At the r2SCAN ΔSCF level, an O atom (neighbours Ga at 1.81 Å (which has 4 O), Zn at 1.92 Å (4 O), In at 2.17 Å (4 O); 3.32 Å from the defect) at an O vacancy (charge 0; the missing O was bonded to 2 In and 1 Ga; nearest metals In at 1.5 Å, Ga at 1.7 Å, In at 2.5 Å, Zn at 3.2 Å and In at 3.5 Å) in amorphous InGaZnO4 of low density (5.53 g/cm³) (remark: not checked against measurements; a learned potential made the glass) shows an O 1s BE shift vs. mean O BE of the defect-free film of 0.20 eV.
At the PBE0-D3(BJ)//ωB97X-D3(BJ) level, the reactant complex of the gas-phase ligand exchange RuCp2 + AlCl3 → RuCpCl + AlCpCl2 (singlet) (remark: not checked against measurements) shows a relative enthalpy at 298 K (vs. separated reactants) of -66.3 kJ/mol.
According to RPBE//r2SCAN+rVV10, an inhibitor layer of ethanethiol (bound by EtSH → C2H5S* + ½ H2) on clean Cu(111) surface (A = 1.48 nm² per cell) (remark: r2SCAN+rVV10 missed its lab check on layers' densities and losses) has a full-layer coverage, until sites run out or further molecules gain over 1.0 eV less than the first of 6.1 molecules per nm².
According to RPBE ΔSCF on r2SCAN+rVV10 geometries, an N atom (bonded to 2 H and C, and to Mo of the surface) of intact adsorbed BuNH2 on clean Mo(110) surface (θ = 0.89 nm⁻²) (remark: not checked against measurements) has a core-level N 1s binding-energy shift (relative to N bonded to 2 H and C in gaseous BuNH2, after adding the adsorbate-free surface's work function) of -0.30 eV.
According to ωB97M-V/SMD//B3LYP-D4, aqueous-phase Si–Cl hydrolysis of SiH3-Cl by H2O (3 additional explicit water molecules, pure water, associative mechanism) (remark: this method missed its lab check) has a largest free energy barrier at 25 °C measured from the reactants or any preceding minimum of 22.2 kJ/mol and a log10 of the pseudo-first-order Eyring rate constant per bond in s⁻¹ at 25 °C in pure water of 8.9.
At the LAK on r2SCAN geometries level, an In atom (bonded to 6 O; 3.44 Å from the defect) at interstitial H (charge +1; as a hydroxyl; nearest metals Zn at 2.4 Å, Zn at 2.4 Å, Zn at 2.5 Å, Zn at 2.7 Å and Zn at 2.8 Å) in amorphous phase of In-Ga-Zn-O with 1:1:4 cation stoichiometry (remark: such values missed their lab check, which had only other elements; a learned potential made the glass) shows a quadrupole coupling constant C_Q of ¹¹⁵In of 153 MHz.
At the rev-vdW-DF2//r2SCAN+rVV10 level, the reaction Hf* + 4 Cl* + 3 H(Me2amd)(g) → Hf vacancy + HfCl(Me2amd)3(g) + 3 HCl(g) (Me2amd = N,N'-dimethylacetamidinate) at a top Hf atom (originally bonded to 4 O and 3 Cl) on Cl-covered monoclinic HfO2(-111), 9.2 Cl atoms/nm² (surface area of 1.31 nm² per cell) (remark: r2SCAN+rVV10 missed its lab check on which materials etch; includes the strain of a crowded layer; may include a rearrangement of the surface) shows an overall reaction energy, normalized per atom removed of 1.28 eV.
At the rev-vdW-DF2//r2SCAN+rVV10 level, the etch step Cl2(g) → Cl (held as an anion, near the surface but with no covalent bond to it) + Cl (on its neighbour Si and a further Si), with the surface's Si-Si parted (the first reaction of Cl2 near the Si-Si back bond of (*Si)3SiCl) on Si(111):Cl with one Cl per top Si (surface area of 1.15 nm² per cell) (remark: not checked against measurements) shows an E_ads of the reactant prior to reaction (more negative = stronger binding) of -0.13 eV and a reaction energy from the separated reactants to the product of 1.22 eV.
According to PBE0-D3(BJ), gaseous SiCl3(Me-amd) (Me-amd: N,N'-dimethylacetamidinato) has a d_min(Si-Cl), central atom to ligand of 2.073 Å, a longest silicon-chlorine distance from centre to ligand of 2.117 Å, a d_min(Si-N), central atom to ligand of 1.795 Å, a longest silicon-nitrogen distance from centre to ligand of 1.955 Å, an IAO net atomic charge on the central silicon atom of 1.22 e and a q_Bader(Si), central atom of 3.02 e.
According to r2SCAN+rVV10, the reaction Si-Si + H2 → Si-H + H-Si of one molecule with one Si-Si bond in a-Si:H supercell of composition H12Si108 (hydrogen atomic fraction 10%) (at one 2.43 Å bond picked for a low product, with the attacked Si bonded to 4 Si, and the leaving Si to 4 Si at angles of 62°, 91° and 119° to the bond, before the molecule comes) (remark: a learned potential made the glass) has a Bader charge on Si at the site of attack of -0.12 e and an atoms-in-molecules (AIM) net charge of the leaving silicon of -0.11 e.
At the PBEsol level, oxygen-deficient Al-doped rutile TiO2 (2 Ti-site Al and 1 O vacancy in 8 f.u.) ((110) film with 50% of its lattice mismatch to MoO2 taken up as strain, most stable arrangement identified, monoclinic Cm, axes as in ideal rutile, taking a ≤ b) (remark: the same calculation in r2SCAN+rVV10 missed its lab check; the cell is polar, so this may be a frozen ferroelectric's response; r2SCAN+rVV10 missed a lab check of how strain shifts anatase's soft mode; undoped rutile TiO2 comes out much too soft) shows a soft-mode wavenumber along a of 216 1/cm, a polar soft-mode frequency ωSM along b of 216 1/cm, a c-axis soft-mode frequency of 113 1/cm, a fractional soft-mode contribution to ε_ion along a of 0.17, a fractional soft-mode contribution to ε_ion along b of 0.17 and a proportion of the ionic dielectric response along c arising from the soft phonon of 0.63.
According to transition-state theory on optB88-vdW//r2SCAN+rVV10, tricarbonyl(cycloheptatriene)molybdenum adsorbed on bare C54-TiSi2(001) (1.57 nm² cell, gas at 10 Pa) (remark: not checked against measurements; a lower, reacted state exists; includes a rearrangement of the surface; the adsorbed molecule has a nearly broken bond; the slab has a lower form) has a lg θeq for molecular adsorption at 250 °C, with no reactions considered of 0.0.
At the HSE06 level, a B(Si)-F(i) pair in alpha-quartz SiO2 (P3221, No. 154) (most favourable atomic arrangement for each defect charge) (remark: not checked against measurements) shows an Ω_rel for q = -1 with EF at the valence-band maximum of 5.6 Å³ and a relaxation volume in charge state -1 with the Fermi level at the conduction band minimum of -11.2 Å³.
According to rev-vdW-DF2, the step in which adsorbed CH3C(C)C(CH)CH3 and adsorbed O react to give adsorbed CH3C(C)C(C)CH3 and adsorbed OH on Ru(10-11) has a dTS(C-H), breaking bond of 1.48 Å, a H-O bond length in the transition state (forming bond) of 1.30 Å, a rigid-slab imaginary frequency at the first-order saddle point, given as a positive number of 1644 1/cm, a q_ads(TS), net Bader charge of -1.61 e and a ΔE_ZPE‡ for the forward reaction of -0.13 eV.
At the r2SCAN level, an extra N atom at an interstitial site in a stack of amorphous HfO2 between TaN(001) electrodes (2.1 angstrom from the electrode's outer atomic plane at interface no. 1, 8.0×10¹³ per square centimetre) (remark: one site in one model) shows a number of electrons transferred from the defect to the electrode (Bader) of -1.00, a minimum bond length at the N atom (N–Ta bond) of 2.1 Å and a Q_Bader(N) of -1.75 e.
At the PBEsol on HSE06 geometries level, a F(C)-V(C) pair in 4H-SiC (4H polytype, charge 0, spin 1/2, on the quasi-cubic site of C and the quasi-cubic site of C, about C1 symmetry, nucleus: Si with 4 C at 1.88 to 1.92 Å, 3.11 Å from the atom with the most spin) shows a spin-up minus spin-down electron count in the atom's Voronoi cell of 0.015 electrons.
At the r2SCAN level, MoSi2 (I4/mmm, No. 139) (C11b-type structure, fully relaxed shear deformation in the (110)[1-11] system) shows a lowest phonon frequency on a small supercell's q-grid at shear strain γ = 21% (zone-center acoustic modes omitted, negative for an unstable mode) of 1.32 THz.
According to r2SCAN+rVV10, isolated Co atom on a suspended pristine InSe monolayer (as adsorbed) (remark: this method missed its lab check) has a d⊥ from the sheet mid-plane of 2.58 Å.
At the DD-PBE0 on HSE06 geometries level, a Ti(Si)-H(i) pair in beta-Si3N4 (charge -2, spin 1/2, about Cs symmetry, nucleus: N with 2 Si at 1.62 to 1.67 Å and 1 Ti at 1.98 Å, 1.98 Å from the atom with the most spin, mean of 2 alike) shows an a_iso(¹⁴N) of -2.78 MHz, an axial part b of the ¹⁴N hyperfine interaction (A∥ = a_iso + 2b) of 1.32 MHz, a ¹⁴N NQCC of 1.22 MHz and a spin-up minus spin-down electron count in the atom's Voronoi cell of 0.032 electrons.
According to HSE06 (partly with r2SCAN force constants) + T-matrix, a vacant O lattice site in corundum-type Ga2O3 (neutral charge state) (remark: not checked against measurements; the change in the bonds probably reaches beyond the atoms calculated; a lower structure may have been missed; this charge state may not be the stable one) has a phonon-scattering resonance frequency f_res of 1.4 THz.
At the r2SCAN level, wurtzite GaN alloyed with Li and Zr at 2.08% and 4.17% of the cation sites, respectively (relaxed lattice parameters and positions (zero stress), one Ga45Zr2LiN48 SQS, no configurational averaging) (remark: not checked against measurements) shows an electromechanical coupling coefficient k_t² of 2.2 %.
According to CCSD(T)//ωB97X-D3(BJ), the gas-phase oxidative addition IrCp(CO) + HI → IrHCpI(CO) (remark: the same calculation in ωB97M-V missed its lab check on transition metals' reaction enthalpies; strong spin-orbit coupling is left out) has an enthalpy change from reactants to products at 298 K of -302.7 kJ/mol.
According to RPBE//r2SCAN+rVV10, the etch step *AlF + *F → AlF2(g) (the Al is an adatom, and takes F from the terrace) on (111) surface of aluminum carrying 0.9 F per nm² on the terrace (surface area of 1.10 nm² per cell) (remark: not checked against measurements; the initial surface has a lower form) has a ΔE_rxn (to adsorbed products) of -0.67 eV.
At the PBEsol level, orthorhombic Pca2₁ ZrO2 ((001) layer, -2% biaxial strain, lowest polarization-inversion path found with no constraint on the path, 32 formula units) (remark: not checked against measurements; the path passes a structure below both polar states) shows an energy barrier for polarization reversal of 25.8 meV per formula unit.